When Tl$_{2}$FrCl$_{3}$ (No. 139) is calculated with r2SCAN, the mean clamped-ion dielectric constant is 3.272, the static refractive index n(0) averaged over directions is 1.809 and the birefringence (n$_{e}$ − n$_{o}$) is 0.022.
When Ga$_{2}$InP$_{3}$ (No. 119) is calculated with LDA, the average volume per atom is 21 Å³/atom.
When ordered CsSnBr$_{0.25}$Cl$_{2.75}$ (No. 6) is calculated with rev-vdW-DF2, the average volume per atom is 33 Å³/atom.
We ran PBEsol on FeCaOS (No. 36) (lattice parameters set to CaCoOS values) and found that its net magnetization is 0.0 Bohr magnetons per atom.
We ran HISS+SOC on TiNbWAl (P4mm) (at 2.5 GPa) and found that its D(E) averaged from about 0.2 eV below to about 0.2 eV above E$_{F}$ is 0.287 states/eV per atom and its ⟨v$_{F}$⟩ is 3.991 10⁵ m/s.
We ran PET-OMat-S (machine-learned potential) on AlCuMg$_{4}$ (No. 97) and found that its average volume per atom is 20 Å³/atom.
When gurimite (V$_{2}$Ba$_{3}$O$_{8}$) (-0.75% [1$\bar{1}$00] uniaxial strain) is calculated with PBEsol, the E$_{strained}$ − E$_{unstrained}$ is 0.217 meV atom⁻¹ and the tension-positive uniaxial stress is -0.600 GPa.
We ran HSE06 on CsRbH2Se2 (P1) and found that its average volume per atom is 33 Å³/atom.
We ran r²SCAN+D3(BJ) on YHCl$_{2}$ (No. 194) (lattice parameters set to LaHCl$_{2}$ values) and found that its calculated E$_{g}$ is 4.3 eV.
We ran PET-MAD-S 1.6 (machine-learned potential) on ordered HgS$_{0.75}$Se$_{0.25}$ (No. 139) and found that its lowest zone-centre optic mode frequency (negative when imaginary) is 40.02 cm⁻¹.
We ran PBEsol on SnPd$_{5}$ (No. 155) (remark: without LO-TO splitting) and found that its ω$_{max}$(Γ) is 211 cm⁻¹.
When ordered KCuSe$_{0.25}$S$_{0.75}$ (No. 44) is calculated with HSE06, the mean separation ⟨d⟩ between sulfur and its 3 closest neighbors is 2.320 Å.
We ran PBEsol on ZnRb$_{2}$O$_{2}$ (No. 139) and found that its calculated E$_{g}$ is 2.0 eV.
We ran r2SCAN on CdZn2In2O6 (R3m) (+3% biaxial strain in the (11-20) plane) and found that its calculated E$_{g}$^dir is 0.672 eV.
When Ag$_{2}$SrS$_{2}$ (No. 164) is calculated with LDA, the calculated E$_{g}$ is 0.9 eV.
When Zn$_{3}$AuPd$_{2}$ (No. 123) is calculated with PBEsol, the formation energy from the elements is -0.5 eV atom⁻¹.